Calculated properties

[r2SCAN] Hf₃GaN in Cmcm: bulk modulus = 170 GPa